DFT results

At the harmonic transition-state theory on rev-vdW-DF2 level, CH3OH* → CH2OH* + H* on Mo(110) already carrying 7.1 × 10¹⁴ F adatoms/cm² (in-plane cell area 1.12 nm²) (remark: this method missed its lab check on clean surfaces' barriers; the layer rearranges into a higher form than its reference, and a lower one may exist; the barrier may be too high, as the path starts above the reactants' lowest state) shows a log10 of the backward rate constant in s⁻¹ (300 °C, per site at unit coverages) of 5.7.

At the harmonic transition-state theory on optB88-vdW//rev-vdW-DF2 level, the reaction Si2H6* → SiH3SiH2* + H* on Si-terminated C54-TiSi2(111) precovered with 3.7 N(CH3)2 per nm² (1.36 nm² cell) (remark: the same calculation in rev-vdW-DF2 missed its lab check on clean surfaces' barriers; the layer rearranges into a higher form than its reference, and a lower one may exist; the barrier may be far too high, as the top wasn't joined to the reactant; no saddle, as the path falls straight to the products) shows a log10 of the backward rate constant in s⁻¹ (300 °C, per site at unit coverages) of 1.2 and a log10 of the reaction probability per collision from the gas (300 °C, if the layer doesn't block it) of -10.2.